First-principles data

1. K4H(OH)3 (space group R3m), (10-11) surface: DFT (r2SCAN) (remark: may be polar) specific surface energy 0.1 J/m²
2. GeMoO4 (space group P2/c, no. 13), (120) surface plane: r²SCAN+U specific surface energy 1.4 J/m²